Ca2AgZn3Ge4 (P-4m2)
functional: r2SCAN meta-GGA
reflectance (450 nm): 50 %
reflectance (550 nm): 46 %
reflectance (633 nm): 53 %
reflectance (650 nm): 54 %

Sr5Ge7 (P-62m, #189)
functional: r2SCAN meta-GGA
reflectance (450 nm): 48 %
reflectance (550 nm): 41 %
reflectance (633 nm): 36 %
reflectance (650 nm): 36 %

La7Ir3 (P63mc, #186)
functional: r2SCAN meta-GGA
reflectance (450 nm): 47 %
reflectance (550 nm): 52 %
reflectance (633 nm): 55 %
reflectance (650 nm): 56 %

CrCo2Ni9 (P4/mmm)
functional: r2SCAN meta-GGA
reflectance (450 nm): 64 %
reflectance (550 nm): 66 %
reflectance (633 nm): 68 %
reflectance (650 nm): 68 %